Simulation summary

monoclinic HfO2 (P21/c), Zr_Hf–Ti_Hf, charge -2, spin 1, about C1 symmetry, nucleus: Hf with 7 O at 2.05 to 2.25 Å, 4.02 Å from the atom with the most spin
functional: HSE06 hybrid DFT
remark: hardly checked against measurements for such a metal; the isotropic part lacks core polarization
¹⁷⁷Hf isotropic hyperfine parameter a_iso: 2.21 MHz
axial part (A∥ − A_iso)/2 of the ¹⁷⁷Hf hyperfine tensor: 0.18 MHz